rhombohedral Zn₅Se₂Te₃ (R3m), (101̄0) in-plane biaxial strain of -2% / SevenNet-0+D3(BJ) (machine-learned potential) / elastic strain energy 4.756 meV/atom / average of the two in-plane principal stresses (tension taken as positive) -1.487 GPa